crystal & symmetry & system & functional & remark & E$_{form}$ [eV] \\
\hline
TaCoAl$_2$ & P4/mmm, No. 123 & V$_{Al}^{0}$ center, 32-atom cell, chemical potentials of the pure elements & HSE & doubtful: it includes the strain energy of another functional's geometry & 3.16 \\
Y3PtZn2 & P-3m1 & neutral H interstitial, 36-atom cell, from the pure elements & WC & doubtful: it includes the strain energy of another functional's geometry & -0.43 \\
La5Sn3Br & P63/mcm & neutral La vacancy (7-fold site), 36-atom cell, from the pure elements & r2SCAN+rVV10 & - & 2.44 \\
La3Au8Al3 & P-1 & neutral La vacancy (8-fold site), 28-atom cell, from the pure elements & r2SCAN+rVV10+SOC & doubtful: it includes the strain energy of another functional's geometry & 3.93 \\
ZrPdAs & P6$_3$/mmc, No. 194 & Pd$_{Zr}^{0}$ center (site 2 of 2), 36-atom cell, chemical potentials of the pure elements & r²SCAN & doubtful & 2.40 \\
CuZrBr$_6$ & C2, No. 5 & H$_{i}^{0}$ center, 32-atom cell, chemical potentials of the pure elements & DFT-LDA & doubtful: it includes the strain energy of another functional's geometry & -0.68 \\
Ti$_3$Co & Cmcm, No. 63 & V$_{Ti}^{0}$ center (14-fold site), Co-rich limit, 24-atom supercell & HSE & doubtful: it includes the strain energy of another functional's geometry & 2.78 \\
InGa$_6$P$_5$As$_2$ & R3m, No. 160 & V$_{P}^{0}$ center (site 1 of 5), 42-atom cell, chemical potentials of the pure elements & r2SCAN+D3(BJ) & - & 3.97 \\
Zr$_8$CO$_3$ & C2/m, No. 12 & V$_{Zr}^{0}$ center (site 1 of 3), 36-atom cell, chemical potentials of the pure elements & r2SCAN+SOC & doubtful: it includes the strain energy of another functional's geometry & 3.49 \\
Mg$_6$ZnAl & C2/m, No. 12 & Mg$_{Al}^{0}$ center, 32-atom cell, chemical potentials of the pure elements & HSE & doubtful: it includes the strain energy of another functional's geometry & 0.15 \\
HfZrCTe & P$\bar{3}$m1, No. 164 & V$_{C}^{0}$ center (next to 6 Zr), 32-atom cell, chemical potentials of the pure elements & optB88-vdW & doubtful: it includes the strain energy of another functional's geometry & 3.28 \\
Co$_2$Ni$_3$Al$_2$ & C2/m, No. 12 & V$_{Ni}^{0}$ center (next to 4 Al, 5 Co and 3 Ni), 28-atom cell, chemical potentials of the pure elements & BEEF-vdW & doubtful: it includes the strain energy of another functional's geometry & 1.45 \\